Calculated properties

formula & symmetry & system & method & remark & ΔHf [eV atom⁻¹] & measured \\
\hline
In3Al3N4Sb2 & P3m1, #156 & - & r²SCAN & - & -0.16 & - \\
HfNbCN & P3m1, #156 & - & LDA & doubtful: it includes the strain energy of another functional's geometry & -1.29 & - \\
KBi2 & Fd-3m & - & MACE-MPA-0 (machine-learned potential) & - & -0.28 & - \\
L12 TiPt3 & - & - & optB88-vdW & - & -0.88 & - \\
HfGeSi & C2/c, #15 & - & r²SCAN & doubtful: it includes the strain energy of another functional's geometry & -0.44 & - \\
Cu4SnBi10 & R3m, #160 & - & LDA & doubtful: the cell's symmetry or starting geometry may have kept it from a lower structure & 0.51 & - \\
ZrNb2C3 & P-3m1, #164 & - & revPBE & doubtful: it includes the strain energy of another functional's geometry & -0.73 & - \\
V2MnFe & P4/mmm & - & GGA-PBEsol & - & -0.25 & - \\
TiHf2S4Se2 & P-3m1 & - & PBE+D3(BJ) & - & -1.46 & - \\
AgCd2CCl & Imma, #74 & Ima2-type ordering & GGA-PBE & - & 0.27 & - \\
MgZnGe2O6 & Pmc2_1, #26 & - & SevenNet-l3i5+D3(BJ) (machine-learned potential) & - & -1.85 & - \\
Ba2PSbS6 & Fm-3m & - & PET-OMAD-S (machine-learned potential) & - & -0.93 & - \\
Hg3PO4I & P2_13, #198 & - & LDA & doubtful: it includes the strain energy of another functional's geometry & -1.30 & - \\
Al2NP & R3m & - & GGA-PBEsol & - & -0.70 & - \\
C14 Laves phase TiFe2 & - & - & GGA-PBEsol & - & -0.32 & formation enthalpy = -87.4 kJ/mol \\
InBiSb2 & P-4m2, #115 & - & SevenNet-l3i5 (machine-learned potential) & doubtful: it relaxed to a cell whose proportions differ from the given one's by over 8% & 0.12 & - \\
HfZr2NbSe8 & Pmm2, #25 & - & GGA-PBE & - & -0.90 & - \\
BiSbSe3 & R3m, #160 & - & r²SCAN & doubtful: it includes the strain energy of another functional's geometry & -0.33 & - \\
BaSrTiO4 & I4mm, #107 & - & MACE-MPA-0 (machine-learned potential) & - & -3.13 & BaSrTiO4 (phase not stated): formation enthalpy = -2276.1 kJ/mol, or -3.37 eV/atom \\
Sc2In3AlN6 & Amm2 & - & GGA-PBE & doubtful: it includes the strain energy of another functional's geometry & -0.55 & - \\
In2NP & P3m1, #156 & - & PET-OMAD-S (machine-learned potential) & - & 0.04 & - \\
Ag3Cu3AlSn & Pm & - & MACE-MPA-0 (machine-learned potential) & - & 0.01 & - \\
Cd3MgS2Se2 & P3m1, #156 & - & SCAN & doubtful: it includes the strain energy of another functional's geometry & -0.93 & - \\
SiGa & Fm-3m & - & LDA & - & 0.26 & - \\
TiNbCrN3 & Imm2, #44 & - & PET-OMat-S (machine-learned potential) & - & -1.03 & - \\
W3TiS2Se6 & P3m1, #156 & - & PBE+D3(BJ) & - & -0.75 & - \\
TiNb & Pmmn, #59 & - & r²SCAN & - & 0.08 & - \\
GeC2O6 & C222, #21 & - & r²SCAN & doubtful: it includes the strain energy of another functional's geometry & -0.98 & - \\
Ni2Ge & P63/mmc & - & LDA & doubtful: it includes the strain energy of another functional's geometry & -0.27 & Ni2Ge (Pnma): formation enthalpy = -111 kJ/mol \\
zinc-blende SiGe & F-43m & - & GGA-PBEsol & - & 0.02 & - \\
RhCo & Pm-3m, #221 & - & GGA-PBE & doubtful: it includes the strain energy of another functional's geometry & 0.18 & - \\
δ2-molybdenum mononitride & - & - & GGA-PBEsol & - & -0.55 & MoN (phase not stated): formation enthalpy = -70 kJ/mol, or -0.363 eV/atom \\